Computed values

With DFT-r2SCAN, we obtain for Sr3Ga3Ge2SbO14 in P321 a powder d of 0.83 pm/V, a largest d with pump and harmonic polarised alike of 1.20 pm/V and a Miller ratio of 0.073 pm/V.
Calculations on rhombohedral perovskite cesium tribromogermanate with DFT-r2SCAN yield a powder d of 23.8 pm/V, a largest d with pump and harmonic polarised alike of 30.8 pm/V and a Miller ratio of 0.353 pm/V.
Calculations on As4 Ba3 P2 Sr3 in P-62m with DFT-r2SCAN yield a powder d of 8.80 pm/V, a largest d with pump and harmonic polarised alike of 12.8 pm/V and a Miller ratio of 0.038 pm/V.
With DFT-r2SCAN, we obtain for BaPtO3 in P63mc a powder d of 2.40 pm/V, a largest d with pump and harmonic polarised alike of 3.53 pm/V and a Miller ratio of 0.048 pm/V.
Calculations on Mo3Se4S2 in P3m1 with DFT-r2SCAN yield a powder d of 6.34 pm/V, a largest d with pump and harmonic polarised alike of 10.2 pm/V and a Miller ratio of 0.005 pm/V.
With DFT-r2SCAN, we obtain for F7 La1 Sr2 in P3m1 a powder d of 0.27 pm/V, a largest d with pump and harmonic polarised alike of 0.39 pm/V and a Miller ratio of 0.093 pm/V.
Calculations on Au2 Ba1 S4 Sn1 in C2221 with DFT-r2SCAN yield a powder d of 11.0 pm/V, a largest d with pump and harmonic polarised alike of 15.1 pm/V and a Miller ratio of 0.055 pm/V.
With DFT-r2SCAN, we obtain for Cu2Al2Se3S in C2 a powder d of 2.92 pm/V, a largest d with pump and harmonic polarised alike of 4.93 pm/V and a Miller ratio of 0.016 pm/V.
Calculations on Ge1 Na1 Nd3 S7 in P63 with DFT-r2SCAN yield a powder d of 3.14 pm/V, a largest d with pump and harmonic polarised alike of 3.62 pm/V and a Miller ratio of 0.019 pm/V.
Calculations on Zn2GeTe4 in I-42m with DFT-r2SCAN yield a powder d of 137 pm/V, a largest d with pump and harmonic polarised alike of 187 pm/V and a Miller ratio of 0.219 pm/V.
With DFT-r2SCAN, we obtain for cubic cadmium(II) telluride a powder d of 58.8 pm/V, a largest d with pump and harmonic polarised alike of 80.3 pm/V, a refractive index of 2.736 and a Miller ratio of 0.215 pm/V. Experiment gives it a refractive index of 2.69 (single crystal, typical value).
With DFT-r2SCAN, we obtain for In1 S6 Sc1 Y2 in R3 a powder d of 7.88 pm/V, a largest d with pump and harmonic polarised alike of 11.3 pm/V and a Miller ratio of 0.046 pm/V.
Calculations on Al3 O14 Si2 Sr3 Ta1 in P321 with DFT-r2SCAN yield a powder d of 0.54 pm/V, a largest d with pump and harmonic polarised alike of 0.78 pm/V and a Miller ratio of 0.064 pm/V.
Calculations on Mo1 S4 Se4 W3 in P-6m2 with DFT-r2SCAN yield a powder d of 11.8 pm/V, a largest d with pump and harmonic polarised alike of 17.1 pm/V and a Miller ratio of 0.010 pm/V.
Calculations on O9 Pb3 Ti1 Zr2 in Cm with DFT-r2SCAN yield a powder d of 7.27 pm/V, a largest d with pump and harmonic polarised alike of 10.6 pm/V and a Miller ratio of 0.069 pm/V.
With DFT-r2SCAN, we obtain for Al2 As1 Sb1 in P-4m2 a powder d of 33.6 pm/V, a largest d with pump and harmonic polarised alike of 45.9 pm/V and a Miller ratio of 0.058 pm/V.
Calculations on CuH10C10P2O2I in C2 with DFT-r2SCAN yield a powder d of 3.66 pm/V, a largest d with pump and harmonic polarised alike of 6.00 pm/V and a Miller ratio of 0.228 pm/V.
Calculations on Ga2 Se2 Te2 Zn1 in P1 with DFT-r2SCAN yield a powder d of 56.8 pm/V, a largest d with pump and harmonic polarised alike of 98.3 pm/V and a Miller ratio of 0.163 pm/V.
Calculations on Bi4O4Se3 in Amm2 with DFT-r2SCAN yield a powder d of 19.2 pm/V, a largest d with pump and harmonic polarised alike of 34.5 pm/V and a Miller ratio of 0.019 pm/V.